In2P2O7 (space group P21/c); the Bethe-Salpeter equation (on r²SCAN's bands); lowest singlet exciton binding energy from the Bethe–Salpeter equation 0.802 eV; exciton singlet–triplet splitting 1298.8 meV; oscillator strength f of the lowest-energy bright exciton, maximized over light polarization 6.8 per nm³; total oscillator strength per unit volume of the lowest-energy bright exciton 2.28 per nm³; offset above S1 of the lowest singlet exciton that is not optically dark 39 meV; energy of the first bright exciton relative to the lowest singlet exciton 39 meV